Computed values

Within PBE0-D3(BJ)//ωB97X-D3(BJ), the abstraction Al(CH3CH(CH3)O)(CH3)2 + O → Al(CH3C(CH3)O)(CH3)2 + OH in the gas phase is found to have a molar reaction enthalpy ΔrH at T = 298 K of -55.9 kJ/mol.
Within optB88-vdW on rev-vdW-DF2 geometries, an ordered monolayer of the thiol C7H8S (R-SH → RS* + ½ H2, R = benzyl) on (110) face of bare molybdenum (packing density 3.58 molecules/nm², 1 per supercell) (remark: not checked against measurements; noisy by about 0.05 eV) is found to have a bare-surface work function Φ0 of 4.85 eV.
Within r²SCAN, non-polar orthorhombic Hf0.75Zr0.25O2 (space group Pbcn) doped with 6.25 cat.% Ga and charge-balanced by oxygen vacancies on 1.56% of oxygen sites (unstressed, disorder represented by a single Hf23Zr7Ga2O63 quasirandom cell) (remark: not checked against measurements) is found to have a shortest lattice parameter of the pseudocubic cell of 4.917 angstrom, an intermediate pseudocubic lattice constant of 5.203 angstrom and a largest pseudocubic lattice parameter of 5.702 angstrom.
The band of the antisymmetric Al-O stretch of O bonded to three Al and Mo (2 modes per cell) at the reacting site after the step MoCl5 → MoCl4* + Cl* on clean α-Al2O3(0001) surface (1.4 nm² supercell) was studied in r2SCAN+rVV10 (remark: such values missed their lab check in r2SCAN+rVV10; the product may have lower forms; less sure, as it couples to atoms that were held), where its harmonic frequency ω of the band's lowest-frequency mode equals 707 cm-1 and its upper end of the band's harmonic frequency range equals 740 cm-1.